a-InGaZnO$_{4}$ with OH coverage of 6.9 nm⁻², O atom (in CO2; bonded to C, and to In of the surface) of reacted CO2 (turned into CHO3 (with OH from the slab, on In and Zn)), coverage = 0.86/nm2; HSE06 ΔSCF on r²SCAN+rVV10 geometries (remark: its lab check passed, but had no case like this; one small patch, and a learned potential made the glass; the surface is metastable, as it has a lower form; other products may be lower); O 1s core-level binding energy (CLBE, from the surface's pre-adsorption vacuum level, aligned to one measured peak) 537.07 eV; O 1s core-level shift with respect to the substrate line 2.53 eV
native copper oxide, modeled as Cu$_{2}$O(100) with 5.6 bridging OH groups per nm², versus amorphous SiO$_{2}$ with 4.1 OH groups per nm², initial uptake of Mo(C6H6)2 with no inhibitor, at 10 Pa precursor; transition-state theory on rev-vdW-DF2//r²SCAN+rVV10 (no better than guessing on published processes) (remark: this method missed its lab check on sticking probabilities; first steps on ideal surfaces, not a film's selectivity; one patch of a glass that a learned potential made; the limits are for a further step that takes 1 s or no time; the slab has a lower form; this approach missed its lab check on selectivity; uptake on SiO2 may be too low; uptake on oxidised Cu may be too low); lower limit of log10 of the uptake rate on oxidised Cu over that on SiO$_{2}$ at 150 °C -8.3; lower limit of log10 of the uptake rate on oxidised Cu over that on SiO$_{2}$ at 250 °C -6.6; lower limit of log10 of the uptake rate on oxidised Cu over that on SiO$_{2}$ at 350 °C -6.3; upper limit of lg(R_Cu,ox/R_SiO$_{2}$) at T = 150 °C -4.9; upper limit of lg(R_Cu,ox/R_SiO$_{2}$) at T = 250 °C -1.2; upper limit of lg(R_Cu,ox/R_SiO$_{2}$) at T = 350 °C 1.4